Simulation summary

Formula & Space group & Theory & Bulk modulus K [GPa] \\
\hline
LaPt2Sn2 & I4/mmm & PBEsol & 120 \\
BaSrBiF & P4/nmm & PBEsol+D3 & 32 \\